Computed values

compound, case, method, remark, dissociation energy at 0 K [eV]
gas-phase dissociation tmeda⁺ → (CH3)2NCHCH2N(CH3)2 + H⁺, parent molecule: tetramethylethylenediamine, ωB97M-V//ωB97X-D3(BJ), not checked against measurements, 10.02